Simulation summary

With DFT-r2SCAN, we obtain for Li₂PbNpSe₄ (P2/m) a net magnetization of 0.00 μB per atom.
Calculations on thiospinel CuTi2S4 (Fd-3m) with DFT-r2SCAN yield a net magnetization of 0.11 μB per atom.
With DFT-r2SCAN, we obtain for Mg₂CdPuO₆ (R3) a net magnetization of 0.20 μB per atom.
Calculations on Cs₄AmO₅ (I4) with DFT-r2SCAN yield a net magnetization of 0.00 μB per atom.
With r²SCAN+U, we obtain for CaMnP₄O₁₂ (C2/c) a net magnetization of 0.00 μB per atom.
Calculations on Co₃Ni₂Ir₂ (C2/m) with DFT-r2SCAN yield a net magnetization of 1.20 μB per atom.
With DFT-r2SCAN, we obtain for TaCoRu (P6₃/mmc) a net magnetization of 0.00 μB per atom.
Calculations on V₂MoSe₂S₄ (P3m1) with r²SCAN+rVV10 yield a net magnetization of 0.00 μB per atom.